- α-GaN, Fe–Li defect pair (Fe$_{Ga}$–Li$_{i}$): HSE06 E$_b$ (energy cost of separating the pair) for Fermi level at the valence band maximum 0.04 eV, E$_b$ (energy cost of separating the pair) for Fermi level in the middle of the gap 0.04 eV, E$_b$ (energy cost of separating the pair) for Fermi level at the conduction band minimum 0.79 eV, E$_b$ (energy cost of separating the pair) for neutral pair from neutral constituents 1.24 eV
- ordered Hf$_{0.5}$Zr$_{0.5}$O$_2$ (space group Pc), La–Ti defect pair (La$_{Zr}$–Ti$_{Hf}$), ordered arrangement of the alloy atoms: PBE0 (remark: the host may rearrange around La_Zr–Ti_Hf(+1)) E$_b$ (energy cost of separating the pair) for (La$_{Zr}$-Ti$_{Hf}$) (q = +1) from La$_{Zr}$ (q = 0) + Ti$_{Hf}$ (q = +1) 0.45 eV
- anatase TiO$_2$, vacancy–vacancy defect pair (V$_{O}$–V$_{Ti}$): r²SCAN (remark: the host may rearrange around v_O–v_Ti(+2); a lower state of v_O–v_Ti(+2) may be missing; the host may rearrange around v_Ti(0)) E$_b$ (energy cost of separating the pair) for (V$_{O}$-V$_{Ti}$) (q = +2) from V$_{O}$ (q = +2) + V$_{Ti}$ (q = 0) 0.32 eV
- quartz (SiO$_2$) (space group P3$_2$21), C–Na defect pair (C$_{O}$–Na$_{i}$): HSE06 (remark: C_O–Na_i(+1) is lower with its parts further apart) E$_b$ (energy cost of separating the pair) for (C$_{O}$-Na$_{i}$) (q = +1) from C$_{O}$ (q = 0) + Na$_{i}$ (q = +1) -0.06 eV
- HfO2 (space group Pca21), Ta on Hf's site next to Zr on Hf's site: HSE06 E$_b$ (energy cost of separating the pair) for (Ta$_{Hf}$-Zr$_{Hf}$) (q = +1) from Ta$_{Hf}$ (q = +1) + Zr$_{Hf}$ (q = 0) 0.01 eV, E$_b$ (energy cost of separating the pair) for (Ta$_{Hf}$-Zr$_{Hf}$) (q = 0) from Ta$_{Hf}$ (q = 0) + Zr$_{Hf}$ (q = 0) 0.01 eV, E$_b$ (energy cost of separating the pair) for (Ta$_{Hf}$-Zr$_{Hf}$) (q = -1) from Ta$_{Hf}$ (q = -1) + Zr$_{Hf}$ (q = 0) 0.02 eV
- beta-Ga$_2$O$_3$, Zn–Li defect pair (Zn$_{Ga}$–Li$_{i}$): r²SCAN E$_b$ (energy cost of separating the pair) for (Zn$_{Ga}$-Li$_{i}$) (q = +2) from Zn$_{Ga}$ (q = +1) + Li$_{i}$ (q = +1) -0.01 eV, E$_b$ (energy cost of separating the pair) for (Zn$_{Ga}$-Li$_{i}$) (q = +1) from Zn$_{Ga}$ (q = 0) + Li$_{i}$ (q = +1) 0.29 eV, E$_b$ (energy cost of separating the pair) for (Zn$_{Ga}$-Li$_{i}$) (q = 0) from Zn$_{Ga}$ (q = -1) + Li$_{i}$ (q = +1) 0.76 eV
- zircon-type HfSiO$_4$, P–vacancy defect pair (P$_{Si}$–V$_{O}$): HSE06 E$_b$ (energy cost of separating the pair) for (P$_{Si}$-V$_{O}$) (q = +3) from P$_{Si}$ (q = +1) + V$_{O}$ (q = +2) -0.88 eV, E$_b$ (energy cost of separating the pair) for (P$_{Si}$-V$_{O}$) (q = +1) from P$_{Si}$ (q = +1) + V$_{O}$ (q = 0) 1.09 eV, E$_b$ (energy cost of separating the pair) for (P$_{Si}$-V$_{O}$) (q = -1) from P$_{Si}$ (q = -1) + V$_{O}$ (q = 0) 1.05 eV, E$_b$ (energy cost of separating the pair) for (P$_{Si}$-V$_{O}$) (q = -3) from P$_{Si}$ (q = -1) + V$_{O}$ (q = -2) 1.97 eV
- zinc-blende GaAs (space group F-43m), N on As's site next to interstitial Li: r²SCAN E$_b$ (energy cost of separating the pair) for (N$_{As}$-Li$_{i}$) (q = +1) from N$_{As}$ (q = 0) + Li$_{i}$ (q = +1) -0.20 eV
- baddeleyite (ZrO$_2$), Ta–H defect pair (Ta$_{Zr}$–H$_{i}$): PBE0 E$_b$ (energy cost of separating the pair) for (Ta$_{Zr}$-H$_{i}$) (q = +2) from Ta$_{Zr}$ (q = +1) + H$_{i}$ (q = +1) -0.11 eV, E$_b$ (energy cost of separating the pair) for (Ta$_{Zr}$-H$_{i}$) (q = 0) from Ta$_{Zr}$ (q = +1) + H$_{i}$ (q = -1) 0.47 eV, E$_b$ (energy cost of separating the pair) for (Ta$_{Zr}$-H$_{i}$) (q = -1) from Ta$_{Zr}$ (q = 0) + H$_{i}$ (q = -1) 0.13 eV
- cubic BN, C–Mg defect pair (C$_{N}$–Mg$_{B}$): r²SCAN E$_b$ (energy cost of separating the pair) for (C$_{N}$-Mg$_{B}$) (q = 0) from C$_{N}$ (q = 0) + Mg$_{B}$ (q = 0) 1.41 eV, E$_b$ (energy cost of separating the pair) for (C$_{N}$-Mg$_{B}$) (q = -1) from C$_{N}$ (q = 0) + Mg$_{B}$ (q = -1) 0.66 eV, E$_b$ (energy cost of separating the pair) for (C$_{N}$-Mg$_{B}$) (q = -2) from C$_{N}$ (q = -1) + Mg$_{B}$ (q = -1) -2.29 eV
- B4 ZnO, F–Mg defect pair (F$_{O}$–Mg$_{Zn}$): HSE06 E$_b$ (energy cost of separating the pair) for (F$_{O}$-Mg$_{Zn}$) (q = +1) from F$_{O}$ (q = +1) + Mg$_{Zn}$ (q = 0) 0.06 eV
- InGaZnO$_4$ (space group P2/m), F–Sn defect pair (F$_{O}$–Sn$_{Ga}$), ordered arrangement of the alloy atoms: HSE06 E$_b$ (energy cost of separating the pair) for Fermi level at the valence band maximum -0.80 eV, E$_b$ (energy cost of separating the pair) for Fermi level in the middle of the gap -0.80 eV, E$_b$ (energy cost of separating the pair) for Fermi level at the conduction band minimum -0.29 eV, E$_b$ (energy cost of separating the pair) for neutral pair from neutral constituents -0.29 eV
- Si$_2$N$_2$O (space group Cmc2$_1$), vacancy–H defect pair (V$_{O}$–H$_{i}$): HSE06 (remark: the atom fills the vacancy) E$_b$ (energy cost of separating the pair) for (V$_{O}$-H$_{i}$) (q = +1) from V$_{O}$ (q = 0) + H$_{i}$ (q = +1) 0.82 eV
- theta-Al$_2$O$_3$, Hf–N defect pair (Hf$_{Al}$–N$_{O}$): r²SCAN E$_b$ (energy cost of separating the pair) for (Hf$_{Al}$-N$_{O}$) (q = +2) from Hf$_{Al}$ (q = +1) + N$_{O}$ (q = +1) -0.65 eV, E$_b$ (energy cost of separating the pair) for (Hf$_{Al}$-N$_{O}$) (q = +1) from Hf$_{Al}$ (q = +1) + N$_{O}$ (q = 0) -0.13 eV, E$_b$ (energy cost of separating the pair) for (Hf$_{Al}$-N$_{O}$) (q = 0) from Hf$_{Al}$ (q = +1) + N$_{O}$ (q = -1) 0.98 eV, E$_b$ (energy cost of separating the pair) for (Hf$_{Al}$-N$_{O}$) (q = -1) from Hf$_{Al}$ (q = 0) + N$_{O}$ (q = -1) 0.48 eV, E$_b$ (energy cost of separating the pair) for (Hf$_{Al}$-N$_{O}$) (q = -2) from Hf$_{Al}$ (q = -1) + N$_{O}$ (q = -1) -0.01 eV
- rutile GeO2 (space group P42/mnm), vacancy of O next to interstitial H: PBE0 E$_b$ (energy cost of separating the pair) for (V$_{O}$-H$_{i}$) (q = +3) from V$_{O}$ (q = +2) + H$_{i}$ (q = +1) -0.49 eV
- bixbyite In2O3 (space group Ia-3), Mo on In's site next to Zr on In's site: HSE06 E$_b$ (energy cost of separating the pair) for Fermi level at the host's own trapped hole's level -0.90 eV, E$_b$ (energy cost of separating the pair) for Fermi level in the middle of the gap -0.90 eV, E$_b$ (energy cost of separating the pair) for Fermi level at the conduction band minimum -0.28 eV, E$_b$ (energy cost of separating the pair) for neutral pair from neutral constituents -0.28 eV
- wurtzite AlN (space group P63mc), C on N's site next to Ca on Al's site: r²SCAN (remark: C_N–Ca_Al(+4) may not be converged) E$_b$ (energy cost of separating the pair) for (C$_{N}$-Ca$_{Al}$) (q = +4) from C$_{N}$ (q = +3) + Ca$_{Al}$ (q = +1) 3.07 eV
- diamond cubic Si (space group Fd-3m), interstitial H next to interstitial H: HSE06 E$_b$ (energy cost of separating the pair) for (H$_{i}$-H$_{i}$) (q = 0) from H$_{i}$ (q = -1) + H$_{i}$ (q = +1) 2.02 eV
- rhombohedral LaAlO$_3$ (space group R$\bar{3}$c), vacancy–vacancy defect pair (V$_{Al}$–V$_{O}$): r²SCAN (remark: the host may rearrange around v_Al–v_O(+1); the host may rearrange around v_Al(-1)) E$_b$ (energy cost of separating the pair) for (V$_{Al}$-V$_{O}$) (q = +1) from V$_{Al}$ (q = -1) + V$_{O}$ (q = +2) 1.72 eV
- molybdenite (MoS$_2$) (space group P6$_3$/mmc), N–vacancy defect pair (N$_{S}$–V$_{Mo}$): HSE06 (remark: the host may rearrange around N_S–v_Mo(-3); N_S–v_Mo(-3) may not be converged; N_S–v_Mo can rearrange into a lower defect; v_Mo(-3) may not be converged) E$_b$ (energy cost of separating the pair) for Fermi level at the conduction band minimum -0.43 eV